crystal; symmetry; system; theory; remark; result
Cd4PbSe5; Imm2, orthorhombic; -0.75% (010) biaxial strain; PET-OMAD-S (machine-learned potential); -; "energy relative to the unstrained cell 0.366 meV/atom; mean in-plane stress, positive in tension -0.291 GPa"
CaB6; Pm-3m, cubic; uniaxial [001] strain of -2.25%; AM05; -; "energy relative to the unstrained cell 8.546 meV/atom; uniaxial stress, positive in tension -10.56 GPa"
Hf4TiSe10; -; sheet, +2% biaxial strain in its plane; r2SCAN; -; "energy relative to the unstrained cell 8.425 meV/atom; mean in-plane stress, positive in tension 1.678 N/m"
SiO2; C2, monoclinic; -2% (001) biaxial strain; non-SCC DFTB (tight binding); -; "energy relative to the unstrained cell 4.721 meV/atom; mean in-plane stress, positive in tension -2.328 GPa"
Ga2AgHf; P4/mmm, tetragonal; -3% (001) biaxial strain; r2SCAN; doubtful; energy relative to the unstrained cell 21.39 meV/atom
ordered AlP0.25As0.75; Amm2, orthorhombic; -2.4% biaxial (001) strain at constant perpendicular cell length; PBEsol; -; "energy relative to the unstrained cell 14.47 meV/atom; mean in-plane stress, positive in tension -4.512 GPa"
Al2LuLaO6; Imm2, orthorhombic; -1.5% (100) biaxial strain; MACE-MPA-0 (machine-learned potential); -; "energy relative to the unstrained cell 6.377 meV/atom; mean in-plane stress, positive in tension -6.514 GPa"
NiPtGeSi; P2_1/m, monoclinic; uniaxial [100] strain of +3%; MACE-MPA-0 (machine-learned potential); -; "energy relative to the unstrained cell 5.113 meV/atom; uniaxial stress, positive in tension 3.633 GPa"